Task: estimate the SCAN result for BaSr2CaSe4 [Cmmm] (remark: doubtful: it includes the strain energy of another functional's geometry).
Answer: energy of mixing from Ba3CaSe4 and Sr3CaSe4 in the Cmmm structure -2.28 meV/atom